{"compound": "SnSiS2Se2", "system": "sheet", "method": "PBE", "remark": "doubtful: the cell and its end members may not have kept one structure", "alloy formation energy referenced to the corresponding SiSSe and SnSSe sheets [meV per atom]": 47.07}